Pd₉Au₂Zn in P4/mmm | HSE06 | density of states within about 0.4 eV of the Fermi energy 0.704 states/eV per atom
Ca2ZnGa7 in P-4m2 | PBEsol | density of states within about 0.4 eV of the Fermi energy 0.239 states/eV per atom
ZrPdIn₅ in P4/mmm | r²SCAN | density of states within about 0.4 eV of the Fermi energy 0.441 states/eV per atom
V₂Ru in I4/mmm, Os_Ru defect, 1-in-9 replacement | r²SCAN | density of states within about 0.4 eV of the Fermi energy 0.742 states/eV per atom
L12 Pd3Fe in Pm-3m | LDA | density of states within about 0.4 eV of the Fermi energy 1.151 states/eV per atom | near-EF spin polarization -52.94 % | maximum atom-resolved spin moment 3.135 μB [observed: ordered moment 2.73 μB (AuCu3 type, for Fe, literature value, atomic order possibly incomplete)]
Sr₃Pd₄Sb₄ in Immm | r²SCAN | density of states within about 0.4 eV of the Fermi energy 0.444 states/eV per atom
Ti8Si2C3N3 in P-3m1, Zr substituting for Ti (next to 6 N), 4.17% Zr | HSE12s | density of states within about 0.4 eV of the Fermi energy 0.248 states/eV per atom
Pd7Au in Fm-3m, Pt substituting for Pd (next to 2 Au and 10 Pd), 1 in 28 | r²SCAN+rVV10 | density of states within about 0.4 eV of the Fermi energy 1.452 states/eV per atom
Au₇Ag₆ in R-3m | MVS | density of states within about 0.4 eV of the Fermi energy 0.267 states/eV per atom
Cr in Im-3m, As substituting for Cr, 1 in 32 | SOGGA | density of states within about 0.4 eV of the Fermi energy 0.749 states/eV per atom
Zr₄AuIn₃ in P4/mmm | rev-vdW-DF2 | density of states within about 0.4 eV of the Fermi energy 0.677 states/eV per atom
VHf₄TaC₆ in P1, v_Hf⁰ defect (site 4 of 4), 36 atoms per supercell | vdW-DF | density of states within about 0.4 eV of the Fermi energy 0.267 states/eV per atom
cubic perovskite SrFeO3 in Pm-3m, Ta substituting for Sr, 1 in 7 | r²SCAN+rVV10 | density of states within about 0.4 eV of the Fermi energy 0.195 states/eV per atom | near-EF spin polarization 3.34 % | net spin magnetisation per cell 30.77 μB | maximum atom-resolved spin moment 3.661 μB
Pt2Ni4Al5Ga in Imm2, middle pair | WC | density of states within about 0.4 eV of the Fermi energy 0.407 states/eV per atom
LaPd₆Bi in P4/mmm, Si_Bi defect, 1-in-4 replacement | r²SCAN+SOC | density of states within about 0.4 eV of the Fermi energy 0.345 states/eV per atom
Ag5Cu4 in P31m, neutral Cu-on-Ag antisite (next to 6 Ag and 6 Cu), 27-atom cell | PBEsol (remark: doubtful) | density of states within about 0.4 eV of the Fermi energy 0.297 states/eV per atom